Computed values

[r²SCAN+SOC] HfCuIn intermetallic (P6_3/mmc): formation enthalpy = -0.19 eV per atom
[HSE06] V2TaNbN4 (vanadium tantalum niobium nitride) (P3m1) (remark: doubtful: it includes the strain energy of another functional's geometry): formation enthalpy = -0.94 eV per atom
[LDA] WTi2Ge2Si4 (C222): formation enthalpy = -0.51 eV per atom
[SCAN] Zr2S4Br3Cl (P1) (remark: doubtful: it includes the strain energy of another functional's geometry): formation enthalpy = -1.50 eV per atom
[PBEsol] SrMg5 intermetallic (P6/mmm): formation enthalpy = -0.05 eV per atom
[SOGGA] Sc3MoRu4 (P4/mmm): formation enthalpy = -0.35 eV per atom
[LDA] ScCl2Br (C2/m): formation enthalpy = -2.28 eV per atom
[LDA] CdCa2Se2F2 (P-4m2): formation enthalpy = -2.64 eV per atom
[PBEsol] Li2SrI4 (lithium strontium iodide) (C2/m): formation enthalpy = -1.58 eV per atom
[PBEsol] MnRhPtGa intermetallic (F-43m): formation enthalpy = -0.48 eV per atom
[r2SCAN] Ni5Al2 intermetallic (R-3m): formation enthalpy = -0.37 eV per atom
[r²SCAN+rVV10] Au2AgPdIn2 intermetallic (P-4m2): formation enthalpy = -0.14 eV per atom
[HSE06] FePb2 (Fmmm): formation enthalpy = 0.21 eV per atom
[PET-OMat-S (machine-learned potential)] Ti2Au3Ag intermetallic (P4mm): formation enthalpy = -0.36 eV per atom
[LDA] stannite copper cadmium tin sulfide (I-42m) (remark: doubtful: it includes the strain energy of another functional's geometry): formation enthalpy = -0.49 eV per atom
[PBEsol] MgLuAu2Zn2 (P-3m1): formation enthalpy = -0.54 eV per atom